Simulation summary

When Ir2PtAl4 in R-3m is calculated with r2SCAN (remark: without LO-TO splitting), the highest Γ-point phonon frequency is 372 cm-1.

When Zr6WPt in I4/mmm (-2.4% uniaxial strain along [110]) is calculated with r2SCAN (remark: without LO-TO splitting), the highest Γ-point phonon frequency is 202 cm-1.